Simulation summary

Calculations on O interstitial defect in amorphous InGaZnO4, cooling rate = 3 K/ps (local structure when q = 0: peroxide unit, one O bound to Ga/In at 1.98/2.13 Å, the other to Zn/In at 2.01/2.23 Å) with HISS (remark: a learned potential made the glass; not checked against measurements, and a related check on crystals missed; one site in one model) yield a (2-/0) CTL below the CBM of 1.32 eV and a (2-/0) CTL above the VBM of 2.23 eV.